{"formula": "MgZn₇Se₈", "sg": "F4̄3m, cubic", "case": "Moᵢ center, alloy with an ordered atomic arrangement", "xc": "DD-RSH-CAM", "r_min(Mo–Se), charge state q = +3 [angstrom]": 2.69, "r_min(Mo–Zn), charge state q = +2 [angstrom]": 2.65, "r_min(Mo–Zn), charge state q = +1 [angstrom]": 2.63, "r_min(Mo–Zn), charge state q = 0 [angstrom]": 2.59}
{"formula": "orthorhombic Sb₂Se₃", "case": "Mo_Sb center, Wyckoff 4c, CN = 5 (Se), d_avg = 2.84 Å", "xc": "hybrid DFT (HSE06)", "remark": "this charge state isn't settled", "r_min(Mo–Se), charge state q = +3 [angstrom]": 2.25, "displacement of Mo from the lattice site in charge state +3 [angstrom]": 0.72, "r_min(Mo–Se), charge state q = +2 [angstrom]": 2.25, "displacement of Mo from the lattice site in charge state +2 [angstrom]": 0.77, "r_min(Mo–Se), charge state q = 0 [angstrom]": 2.48, "displacement of Mo from the lattice site in charge state 0 [angstrom]": 0.24}